Simulation summary

Within r2SCAN+rVV10, Pb3 S1 Se1 Te1 (C2/m) (remark: doubtful: it includes the strain energy of another functional's geometry) is found to have a formation energy of -0.62 eV per atom.

TaRh4Al5 (P4/mmm) was studied in SevenNet-0 (machine-learned potential), where its formation energy equals -0.97 eV per atom.

Ca1 N4 Si2 Zn1 (I-4) was studied in vdW-DF (remark: doubtful: it includes the strain energy of another functional's geometry), where its formation energy equals -1.11 eV per atom.

Hf1 N3 Nb2 (P-6m2) was studied in HSE06, where its formation energy equals -1.38 eV per atom.

Within r2SCAN+rVV10, Al1 Ca1 Ga1 Ir1 (R3m) (remark: doubtful: it includes the strain energy of another functional's geometry) is found to have a formation energy of -0.67 eV per atom.

Within MS-B86bl, Sc3O (P63/mcm) (remark: doubtful: it includes the strain energy of another functional's geometry) is found to have a formation energy of -1.41 eV per atom.

Within PBEsol, Cu2 Sc1 Si2 (I4/mmm) is found to have a formation energy of -0.56 eV per atom.

Cu2 Na1 Se4 V1 (P-42m) was studied in r²SCAN, where its formation energy equals -0.73 eV per atom.

Within SevenNet-0 (machine-learned potential), P1 Pd5 Sn1 (P4/mmm) is found to have a formation energy of -0.55 eV per atom.

F2 H8 N1 P1 (F-43m) was studied in SevenNet-0+D3(BJ) (machine-learned potential), where its formation energy equals -0.70 eV per atom.

Hf1 Sc1 Si1 (Ima2) was studied in PBEsol, where its formation energy equals -0.65 eV per atom.

Bi2 Cd1 Rb2 Zn1 (P-6m2) was studied in LDA, where its formation energy equals -0.28 eV per atom.

Within RPA@r2SCAN, H4 Pd1 Sr2 (I4/mmm) is found to have a formation energy of -0.60 eV per atom.

Within r²SCAN, Al2 W1 (Cmcm) is found to have a formation energy of -0.14 eV per atom.

Within PBEsol, Al1 Ga1 N1 P1 (P-4m2) is found to have a formation energy of -0.52 eV per atom.

MgY2ZrN4 (I-42m) was studied in r2SCAN+D3(BJ)-ATM, where its formation energy equals -1.56 eV per atom.

CsCaAs (P4/nmm) was studied in HSE06, where its formation energy equals -0.96 eV per atom.

Ag1 Pd1 Zn2 (P4/mmm) was studied in MS-B86bl, where its formation energy equals -0.30 eV per atom.

Ag2 Cu1 Pd1 (I4/mmm) was studied in PET-MAD-S 1.6 (machine-learned potential), where its formation energy equals -0.01 eV per atom.

Cu2 Ta1 Ti3 V2 (Pmm2) was studied in SevenNet-0 (machine-learned potential), where its formation energy equals 0.01 eV per atom.

Within r²SCAN, Nb1 Sc4 Si4 V3 (I-42m) is found to have a formation energy of -0.69 eV per atom.

Zn4Se2STe (Pm) was studied in r²SCAN, where its formation energy equals -0.77 eV per atom.

Within HSE06+D3(BJ), S6 Ta1 Ti1 Zr1 (P3m1) is found to have a formation energy of -1.53 eV per atom.

C1 Si1 W2 (Imm2) was studied in PBEsol, where its formation energy equals 0.21 eV per atom.